Calculated properties

We ran r²SCAN on Mg_i in indium(III) arsenide (q = +2) (remark: the host's gap nearly or wholly closes in this functional) and found that its stretching force constant between Mg and As (the 4 nearest As) is 2.7 eV/Å² and its stretching force constant between Mg and In (the 6 nearest In) is 1.4 eV/Å².